Simulation summary

- Pca2₁ Hf₀.₅Zr₀.₅O₂ with 9.38% Ce on the cation sites, fully relaxed, single Zr₁₅Hf₁₄Ce₃O₆₄ SQS: PBEsol (remark: not checked against measurements) mean optical dielectric constant 5.59
- amorphous oxide with a metal composition of In:Ga:Zn = 1:3:2, O atom (bonded to 1 In, 1 Ga and 2 Zn; 3.17 Å from the defect) at interstitial H (charge -1; as H on metal; nearest metals Zn at 1.8 Å, In at 1.8 Å, Ga at 2.6 Å, Zn at 2.9 Å and Zn at 3.0 Å): r2SCAN (remark: not checked against measurements; a learned potential made the glass; usually not the lowest form at this charge; without the cell's charged background, about 0.2 eV higher per unit of positive charge; with the core hole its sign may differ) initial-state chemical shift of the O 1s binding energy from its mean in the defect-free film -0.27 eV, initial-state O 1s core-level binding energy shift relative to the same atom in the defect-free structure -0.07 eV
- TiF₄ on clean anatase TiO₂(101), adsorbed as the whole molecule, 0.86 per square nanometre: rev-vdW-DF2//r²SCAN+rVV10 (remark: not checked against measurements) electronic adsorption energy ΔE_ads, exothermic negative -1.14 eV
- gaseous SiI2(CH3)2, 10 Pa in N₂ diluent (100 Pa): unimolecular rate theory on ωB97M(2)//PBE0-D3(BJ) (remark: the same calculation in ωB97M-V missed its lab check on main-group rates; faster routes may be missing) log₁₀ k_uni,tot (s⁻¹), upper bound for one-step decomposition at T = 100 °C -27.9, log₁₀ k_uni,tot (s⁻¹), upper bound for one-step decomposition at T = 200 °C -18.4, log₁₀ k_uni,tot (s⁻¹), upper bound for one-step decomposition at T = 300 °C -12.2, log₁₀ k_uni,tot (s⁻¹), upper bound for one-step decomposition at T = 400 °C -7.8, temperature giving an upper bound of 0.01 s⁻¹ on the total first-order rate constant for one-step unimolecular decomposition 605 °C
- freestanding (111)-oriented monoclinic ZrO₂ (P21/c) thin film with a thickness of 5 cation layers, both in-plane lattice parameters strained by -3%, bare faces: one-shot HSE06 on r²SCAN+rVV10 orbitals and geometries (remark: not checked against measurements; the k-mesh can miss a band edge) electron affinity (EA) based on the bulk conduction band edge, averaged over the top and bottom surfaces 2.55 eV
- the gas-phase dissociative electron attachment e⁻ + Ir(CNMe) → Ir⁻ + CNMe, CNMe: methyl isocyanide: ωB97M-V//ωB97X-D3(BJ) (remark: not checked against measurements) thermochemical threshold at 0 K 1.12 eV
- reactant complex of the gas-phase reaction Zr(N(CH3)2)4 + SiH3OH → Zr(N(CH3)2)3(OSiH3) + HN(CH3)2, singlet; second reactant: a molecular model of a lone silanol, in its smallest model; surface modeled: silica: ωB97X-D3(BJ) length of the Zr–N bond that is cleaved in the reaction 2.24 Å, MBO(Zr–N) for the bond broken during the reaction 0.50, length of the H–O bond that is cleaved in the reaction 0.96 Å, MBO(H–O) for the bond broken during the reaction 0.93, Zr-O bond distance (bond that forms during the reaction) 2.29 Å, MBO(Zr–O) for the bond formed during the reaction 0.32
- clean germanium (100) surface with p(2×2) ordering of buckled dimers, reaction SiH4 → SiH3* + H*, 1.28 nm² surface unit cell: r²SCAN+rVV10 (remark: not checked against measurements) reaction energy to the adsorbed products, relative to the separated reactants -1.55 eV
- substitution of C₆H₅N₃ for H₂O in aqueous [Cu(H₂O)₆]²⁺ to form [Cu(C₆H₅N₃)(H₂O)₅]²⁺, ligand, in any protonation state: benzotriazole: ωB97M-V/SMD//B3LYP-D4 with no outer waters (remark: this method missed its lab check; the method's mean absolute error on like measurements is 8.1 log units; a structure keeps a stray imaginary mode) common logarithm of the equilibrium binding constant at 25 °C 2.6, standard-state reaction Gibbs free energy (25 °C) -14.7 kJ/mol
- amorphous HfO2 with 6.7 OH per nm², reaction O-H* + HfI4 → O-HfI3* + HI at a full inhibitor layer of acetylacetone (enol) (bound by Hacac + OH* → C5H7O2* + H2O; 3.3 per nm²), less one molecule per cell,, 1.19 nm² cell: r²SCAN+rVV10 (remark: not checked against measurements; one patch of a glass that a learned potential made; the separated products may be too high) ΔEr for non-interacting reactants going to non-interacting products -1.23 eV
- wz-ZnO with a cation-site Ca concentration of 8.33%, zero pressure, one Zn₄₄Ca₄O₄₈ SQS, single-domain state: LDA (remark: not checked against measurements) C11 208 GPa, C12 134 GPa, C13 120 GPa, C33 200 GPa, C44 36 GPa
- polar orthorhombic (Pca21) Hf0.5Zr0.5O2 with Ni on 6.25% of the cation sites and compensating vacancies on 3.12% of the O sites, stress-free, one quasi-random Hf15Zr15Ni2O62 cell, lowest unconstrained path found for polarization reversal in 32 formula units: r²SCAN+rVV10 (remark: not checked against measurements; an electronic state is unsure) ferroelectric switching barrier 33.0 meV per formula unit
- zincblende gallium arsenide, nitrogen–vacancy defect pair (N_{As}–V_{Ga}), charge -2, spin 1/2, about C1 symmetry, nucleus: Ga with 4 As at 2.46 to 2.50 Å, 2.47 Å from the atom with the most spin: HSE06 (remark: the isotropic part lacks core polarization) A_iso(⁶⁹Ga) 24.1 MHz, anisotropic part (A∥ − a_iso)/2 of the ⁶⁹Ga hyperfine interaction 11.0 MHz
- polar orthorhombic (Pca21) ZrO2 with Ce on 12.5% of the cation sites, (111) film at +2% biaxial strain, one quasi-random Zr28Ce4O64 cell, single domain, axis 1 the long one and 3 along the polarization as counted from fluorite: PBEsol (remark: not checked against measurements) C44 69 GPa, C55 54 GPa, C66 85 GPa
- loss of one H atom from adsorbed RhHCl₂ to the Rh(111) surface, leaving RhCl₂* and H*: harmonic transition-state theory on RPBE//rev-vdW-DF2 log10 of the forward rate constant in s⁻¹ at 200 °C 12.9, log10 of the forward rate constant in s⁻¹ at 300 °C 13.0, log10 of the forward rate constant in s⁻¹ at 400 °C 13.0, log10 kb (s⁻¹ per site, unit coverages) at 300 °C 12.7
- Mo(110) + (2×1)-O(3-fold hollow) at θ = 1/2, reaction aniline → C6H6N* + H* (by C-H scission, on the surface's metal atoms), 1.12 nm² supercell, gas pressure 10 Pa: transition-state theory on rev-vdW-DF2//r²SCAN+rVV10 (remark: this method missed its lab check on sticking probabilities; with estimated vibrations) log k (base 10, k in s⁻¹) for the surface reaction from the adsorbed state at 250 °C 2.7